Simulation summary

V5Mo2Al2 (P-1) was studied in r2SCAN, where its nearest-neighbour bond length d(V–Al) equals 2.60 Å, its nearest-neighbour Mo–Mo distance equals 2.62 Å and its nearest-neighbour V–V distance equals 2.62 Å.

Within r2SCAN, Hf5TiFe6 (Immm) is found to have a nearest-neighbour bond length d(Hf–Fe) of 2.64 Å and a nearest-neighbour bond length d(Ti–Fe) of 2.65 Å.

Within r2SCAN+U+rVV10, Tl2CrCl5 (P4/mmm) is found to have a nearest-neighbour bond length d(Cr–Cl) of 2.34 Å and a nearest-neighbour bond length d(Tl–Cl) of 3.38 Å.

Within r2SCAN, YSc2RhIn3Ge2 (Amm2) is found to have a nearest-neighbour bond length d(In–Ge) of 2.69 Å, a nearest-neighbour bond length d(Rh–In) of 2.70 Å, a nearest-neighbour bond length d(Sc–Rh) of 2.85 Å and a nearest-neighbour bond length d(Y–Rh) of 2.97 Å.

Within r2SCAN+rVV10, Na2CeThTe4 (P2/m) is found to have a nearest-neighbour bond length d(Th–Te) of 3.15 Å, a nearest-neighbour bond length d(Na–Te) of 3.19 Å and a nearest-neighbour bond length d(Ce–Te) of 3.20 Å.

Within r2SCAN, CaHf2Ir2 (I4/mmm) is found to have a nearest-neighbour Ir–Ir distance of 2.59 Å, a nearest-neighbour bond length d(Hf–Ir) of 2.67 Å and a nearest-neighbour bond length d(Ca–Ir) of 3.40 Å.

AgNTe2 (Cmmm) was studied in r2SCAN+rVV10, where its nearest-neighbour N–N distance equals 1.10 Å and its nearest-neighbour bond length d(Ag–Te) equals 2.78 Å.

Within r2SCAN, La4GaSnO (Cmcm) is found to have a nearest-neighbour bond length d(La–O) of 2.45 Å, a nearest-neighbour bond length d(La–Ga) of 3.06 Å and a nearest-neighbour bond length d(La–Sn) of 3.30 Å.